PBEsol gives rutile stannic oxide (-1.2% uniaxial strain along [100]) a strain energy E_s of 0.616 meV/atom and a σ_uniaxial (tensile > 0) of -1.233 GPa.
PBEsol+D3(BJ) predicts that silver aluminium sulfide (AgAlS₂) in No. 156 (+2.25% shear strain between [0001] and [11-20]) has a strain energy E_s of 0.362 meV/atom and a stress in shear of 0.297 GPa.
CHGNet 0.3.0 (machine-learned potential) predicts that SnS2 in Fd-3m (-3.6% uniaxial strain along [001], other dimensions held) has a strain energy E_s of 3.056 meV/atom and a σ_uniaxial (tensile > 0) of -1.149 GPa.
r2SCAN predicts that Mg₂STe in No. 156 (-1% uniaxial strain along [0001]) has a strain energy E_s of 0.482 meV/atom and a σ_uniaxial (tensile > 0) of -0.547 GPa.